Calculated properties

r2SCAN+rVV10 run on VPbO₃Cl in Pnma, #62, at 300 K finished: κL,a = 0.75 W/mK, LTC along the b-axis = 4.2 W/mK, c-axis phonon thermal conductivity kph = 0.83 W/mK
DFT (r2SCAN) run on HgCu₂GeSe₃S in Cm, #8, at 300 K finished: frequency at which the normalised accumulated lattice thermal conductivity reaches 50% = 22 cm⁻¹, frequency at which the normalised accumulated lattice thermal conductivity reaches 90% = 79 cm⁻¹
r2SCAN+U and HSE06 run on V₂NiTe₂O₁₀ in P1̄, #2 finished: strongest infrared line wavenumber = 288 cm⁻¹, intensity of the strongest infrared line = 2573 km/mol, ΣI_IR = 18438 km/mol, maximum polar LO phonon wavenumber = 942 cm⁻¹
DFT (r2SCAN) run on BeP₂O₆ (beryllium polyphosphate) in C222₁, #20 finished: formation energy = -2.49 eV/atom
DFT (r2SCAN) run on SnSrBa in Pnma, #62, at 300 K finished: κL,a = 0.93 W/mK, LTC along the b-axis = 1.1 W/mK, c-axis phonon thermal conductivity kph = 1.1 W/mK
hybrid DFT (HSE06) run on UCd₂O₅ in C2/c, #15 finished: electronic contribution to the dielectric constant = 4.08, index of refraction (n) = 2.02, Δn = 0.084, sub-bandgap reflectance = 0.114, electronic polarizability αe = 14.2 Å³ per formula unit
r2SCAN with spin–orbit coupling run on calcite-type gallium orthoborate, negative charge carriers (e⁻) finished: Seebeck coefficient α for a doping density of 1e+18/cm³ at 300 K = -440 μV/K, Seebeck coefficient α for a doping density of 1e+19/cm³ at 300 K = -246 μV/K, Seebeck coefficient α for a doping density of 1e+20/cm³ at 300 K = -88 μV/K, Seebeck coefficient α for a doping density of 1e+21/cm³ at 300 K = -21 μV/K
DFT (r2SCAN) run on Ba₃P₂Se₄O₄ in P1̄, #2, at 300 K finished: frequency at which the normalised accumulated lattice thermal conductivity reaches 50% = 32 cm⁻¹, frequency at which the normalised accumulated lattice thermal conductivity reaches 90% = 132 cm⁻¹
DFT (r2SCAN) run on LaGeSbO₆ in P312, #149 finished: elastic modulus c11 = 289 GPa, elastic modulus c12 = 134 GPa, elastic modulus c13 = 96.5 GPa, elastic modulus c33 = 195 GPa, elastic modulus c44 = 60.9 GPa, elastic modulus c15 = 28.1 GPa
r2SCAN and r2SCAN+rVV10 run on CdMg₂TeSe₂ in Cmc2₁, #36 finished: electronic contribution to the dielectric constant = 5.16, ionic permittivity = 2.74, index of refraction (n) = 2.27, Δn = 0.028, sub-bandgap reflectance = 0.151, electronic polarizability αe = 24.0 Å³ per formula unit
DFT (r2SCAN) run on CuPbAsO₄ in P1̄, #2 finished: specific heat at constant volume at 298 K = 0.330 J/(g K)
DFT (r2SCAN) run on MgPtB₂O₆ in R3̄, #148 (remark: without LO-TO splitting) finished: highest optical phonon frequency at Γ = 1294 cm⁻¹
r2SCAN+U run on CrSnSbO6 in P42nm finished: u_rms,∥c(O, 298 K) = 0.060 angstrom, square root of the mean-square displacement (MSD) of O along an axis normal to c at 298 K = 0.075 angstrom
DFT (r2SCAN) run on Cd₂GeSiP₄ in I4̄, #82, at 300 K finished: κ_lat = 13 W/mK, lattice thermal conductivity without isotope scattering = 13 W/mK, lattice thermal conductivity κL for 100 nm grains = 3.5 W/mK, lattice contribution to the thermal diffusivity = 7.7 mm²/s, constant-volume heat capacity = 1.65 MJ/(m³ K), heat-capacity-weighted anharmonic linewidth (% of frequency) = 0.89
r2SCAN with spin–orbit coupling run on Cd₂P₂O₇ (cadmium diphosphate) in P1̄, #2, positive charge carriers (holes) finished: Seebeck coefficient α for a doping density of 1e+18/cm³ at 600 K = 754 μV/K, Seebeck coefficient α for a doping density of 1e+19/cm³ at 600 K = 555 μV/K, Seebeck coefficient α for a doping density of 1e+20/cm³ at 600 K = 358 μV/K, Seebeck coefficient α for a doping density of 1e+21/cm³ at 600 K = 171 μV/K
r2SCAN+rVV10 and r2SCAN run on hexagonal antiperovskite Ba₃SbN in P6₃/mmc, #194 finished: strongest infrared line wavenumber = 336 cm⁻¹, intensity of the strongest infrared line = 2382 km/mol, ΣI_IR = 5000 km/mol, maximum polar LO phonon wavenumber = 394 cm⁻¹
DFT (r2SCAN) run on monoclinic indium(II) selenide finished: temperature coefficient of the conduction band edge at 300 K (fixed lattice) = -0.37 meV/K, zero-point shift ΔE_CBM excluding lattice expansion = -36 meV, electron–phonon renormalisation of the conduction band minimum at 300 K with fixed lattice parameters = -126 meV
DFT (r2SCAN) run on CuGaAl4Se8 in P-42m finished: strongest infrared line wavenumber = 360 cm⁻¹, intensity of the strongest infrared line = 1504 km/mol, ΣI_IR = 4115 km/mol, maximum polar LO phonon wavenumber = 424 cm⁻¹
r2SCAN and r2SCAN+rVV10 run on HgTl₂SiSe₄ in I4̄2m, #121 (remark: signs depend on the cell's orientation) finished: r41^el = 0.69 pm/V, r63^el = 0.78 pm/V
r2SCAN with spin–orbit coupling run on cryolite-type sodium hexafluorogallate, positive charge carriers (holes) (remark: The holes are so heavy that they may hop rather than move in bands, which the calculation assumes) finished: Seebeck coefficient α for a doping density of 1e+18/cm³ at 300 K = 837 μV/K, Seebeck coefficient α for a doping density of 1e+19/cm³ at 300 K = 639 μV/K, Seebeck coefficient α for a doping density of 1e+20/cm³ at 300 K = 440 μV/K, Seebeck coefficient α for a doping density of 1e+21/cm³ at 300 K = 241 μV/K
r2SCAN+rVV10 run on CsCeCuS3 in Cmcm, at 600 K finished: median heat-carrier speed in the least thermally conductive direction = 1.4 km/s, τ_median of heat carriers along the axis of smallest κ = 8.0 ps
r2SCAN+U run on WZrO₄ in I4₁/amd, #141 finished: coefficient of thermal expansion (CTE) in the a direction at 300 K = 7.9 ×10⁻⁶ K⁻¹, coefficient of linear thermal expansion (CLTE) parallel to b at 300 K = 7.9 ×10⁻⁶ K⁻¹, axial thermal expansivity αc at 300 K = 7.7 ×10⁻⁶ K⁻¹
DFT (r2SCAN) run on Pr₂O₂CN₂ in P3̄m1, #164, at 300 K finished: cubic anharmonicity of the forces at classical thermal amplitudes as a percentage of the harmonic term = 16, Γ_4ph as a percentage of Γ_total for heat-carrying phonons = 18, wave-like tunneling share of κL in percent = 4
DFT (r2SCAN) run on ZrSnO4 in Cmmm finished: αe = 1.51, electron polaron binding energy Ep = 121 meV, e⁻ polaron eff. mass = 0.54 m_0, hole Fröhlich coupling constant = 3.16, polaron binding energy Ep (holes) = 258 meV, m* (hole polaron) = 3.5 m_0